Calculated properties

gas-phase dissociation C3F8⁻ (much stretched) → C2F5⁻ + CF3, parent molecule: octafluoropropane by ωB97M-V//ωB97X-D3(BJ) (remark: not checked against measurements; the ion is at best metastable) => dissociation energy at 0 K 1.95 eV
gas-phase dissociation SnCl3(dmae)⁻ → SnCl2(dmae)⁻ + Cl, dmae: 2-dimethylaminoethoxo by ωB97M-V//ωB97X-D3(BJ) (remark: not checked against measurements) => dissociation energy at 0 K 2.33 eV
reaction B(CF₃)⁺(g) → B⁺(g) + CF₃(g) by ωB97M-V//ωB97X-D3(BJ) (remark: not checked against measurements) => dissociation energy at 0 K 1.54 eV
the gas-phase dissociation SiMe2(OSiMe3)2⁺ → (CH3)3SiOSi(CH3)OSi(CH3)3 + CH3⁺, parent molecule: octamethyltrisiloxane by ωB97M-V//ωB97X-D3(BJ) (remark: not checked against measurements) => dissociation energy at 0 K 4.97 eV
gas-phase dissociation NtBu⁺ (rearranged) → tBu + N⁺, parent molecule: tert-butylnitrene by ωB97M-V//ωB97X-D3(BJ) (remark: not checked against measurements) => dissociation energy at 0 K 11.63 eV
gas-phase dissociation TiEt⁻ → Ti⁻ + C2H5 by ωB97M-V//ωB97X-D3(BJ) (remark: not checked against measurements) => dissociation energy at 0 K 2.51 eV
IrF(CO)₂⁺ formation via neutral loss of CO from IrF(CO)₃⁺ in the gas phase by ωB97M-V//ωB97X-D3(BJ) (remark: not checked against measurements) => dissociation energy at 0 K 1.90 eV
gas-phase dissociation InMe(CF3)⁻ → InMe⁻ + CF3 by ωB97M-V//ωB97X-D3(BJ) (remark: not checked against measurements) => dissociation energy at 0 K 3.24 eV